DFT results

According to PBEsol, a S dopant on an As site (site 2 of 3) in Al3In4P4As3 in Cm (substituted fraction x = 1/9) has a substitution energy of -0.07 eV.